{"formula": "NaInS₂", "sg": "R3̄m", "case": "(112̄0) face, 3.8 Å film", "xc": "HSE06@PBE", "ionisation energy [eV]": 6.5}